Computed values

Compound & Symmetry & Case & Method & WF [eV] \\
\hline
(001) orthorhombic Co5Ga3 surface & Cmmm, No. 65 & terminated by Co2Ga2 over Co3Ga & r2SCAN & 4.72 \\